ωB97M-V/SMD//B3LYP-D4 gives the second intermediate in the aqueous cleavage of the B-N bond of B(OH)2-NHB(NH2)2 (a cluster model of boron nitride) by H3PO4 (3 further explicit waters, etchant at 1 mol/L, associative path; at this point: adduct) a B-N Wiberg bond order (bond to the leaving group) of 0.58, an intrinsic atomic orbital charge on the central B of 0.87 e and an intrinsic atomic orbital charge on the leaving N of -0.74 e. ωB97M-V/SMD//B3LYP-D4 predicts that the first transition state in the aqueous cleavage of the B-N bond of B(OH)2-NHB(NH2)2 (a cluster model of boron nitride) by water (helped by H3PO4) (3 further explicit waters, etchant at 1 mol/L, associative path; at this point: B-O forms) has a B-N Wiberg bond order (bond to the leaving group) of 0.69, an intrinsic atomic orbital charge on the central B of 0.90 e, an intrinsic atomic orbital charge on the leaving N of -0.72 e and a B-O Wiberg bond order (forming bond) of 0.24.